crystal & theory & remark & high-frequency dielectric constant ε∞ & ε_static \\
\hline
a-SiO₂-Al₂O₃-MgO (20.5 mol% Al₂O₃ and 20.5 mol% MgO, balance SiO₂) & r²SCAN+rVV10 & a learned potential made the glass & 2.47 & 5.98 \\
amorphous Ge28As21Se51 & r²SCAN+rVV10 & a learned potential made the glass & 8.81 & 13.2 \\
amorphous Al₂O₃-doped SiO₂ (19.8 mol% Al₂O₃) & r²SCAN+rVV10 & a learned potential made the glass & 2.20 & 4.38 \\
a-Bi₂O₃-Ta₂O₅ (39 mol% Ta₂O₅, balance Bi₂O₃) & r²SCAN+rVV10 & a learned potential made the glass & 4.96 & 30.4 \\
a-Hf₀.₅₉Al₀.₄₁OxNy (N/(N+O) = 0.42) & r²SCAN+rVV10 & a learned potential made the glass & 4.85 & 17.7 \\
a-HfO₂-ZrO₂-Y₂O₃-TiO₂ (20.1 mol% ZrO₂, 5.8 mol% Y₂O₃ and 5.3 mol% TiO₂, balance HfO₂) & r²SCAN+rVV10 & a learned potential made the glass & 4.46 & 20.2 \\
a-Zn₀.₇₉Ga₀.₁₃In₀.₀₈O₁.₁₀₅ & r²SCAN+rVV10 & a learned potential made the glass & 4.18 & 12.9 \\
a-Te₄₃Ge₃₀Se₂₇ & r²SCAN+rVV10 & a learned potential made the glass & 11.7 & 22.7 \\
amorphous Sb22Ge12S53Se13 & r²SCAN+rVV10 & a learned potential made the glass & 6.67 & 15.7 \\
a-Al₀.₆La₀.₃₃Mg₀.₀₇OxNy (N/(N+O) = 0.21) & r²SCAN+rVV10 & a learned potential made the glass & 3.75 & 15.6 \\
a-Ge₀.₃Se₀.₂S₀.₅ & r²SCAN+rVV10 & a learned potential made the glass & 4.91 & 6.60 \\
amorphous Ta64Hf36 oxide & r²SCAN+rVV10 & a learned potential made the glass & 4.08 & 15.8 \\
amorphous Al68Ti19Ba13 oxide & r²SCAN+rVV10 & a learned potential made the glass & 3.23 & 11.1 \\
a-HfO₂-Al₂O₃-ZrO₂-Ta₂O₅ (18.2 mol% ZrO₂, 9.1 mol% Al₂O₃ and 4.5 mol% Ta₂O₅, balance HfO₂) & r²SCAN+rVV10 & a learned potential made the glass & 4.23 & 20.2 \\
a-Se₇₉Si₂₁ & r²SCAN+rVV10 & a learned potential made the glass & 5.41 & 6.82 \\
a-Bi₂O₃-La₂O₃-HfO₂ (33.3 mol% HfO₂ and 21.7 mol% La₂O₃, balance Bi₂O₃) & r²SCAN+rVV10 & a learned potential made the glass & 4.72 & 24.1 \\
amorphous Al56Nb44 oxide & r²SCAN+rVV10 & a learned potential made the glass & 3.68 & 13.3 \\
a-Se₄₇Sb₃₁Ge₂₂ & r²SCAN+rVV10 & a learned potential made the glass & 12.1 & 23.1 \\
amorphous Zn53Sn34W13 oxide & r²SCAN+rVV10 & a learned potential made the glass & 4.12 & 14.5 \\
a-Hf₀.₅₃Ti₀.₄₇O₂ & r²SCAN+rVV10 & a learned potential made the glass & 4.93 & 23.7 \\
a-La₂O₃-TiO₂-Ta₂O₅ (30.3 mol% La₂O₃ and 21.2 mol% Ta₂O₅, balance TiO₂) & r²SCAN+rVV10 & a learned potential made the glass & 4.39 & 23.1 \\
a-TiO₂-Nb₂O₅-TeO₂ (20.9 mol% TeO₂ and 4.7 mol% Nb₂O₅, balance TiO₂) & r²SCAN+rVV10 & a learned potential made the glass & 5.02 & 25.5 \\
a-Se₇₂Sn₁₄Te₉As₅ & r²SCAN+rVV10 & a learned potential made the glass & 8.80 & 13.0 \\
a-Al₀.₇₂B₀.₂₈OxNy (N/(N+O) = 0.36) & r²SCAN+rVV10 & a learned potential made the glass & 3.22 & 8.19 \\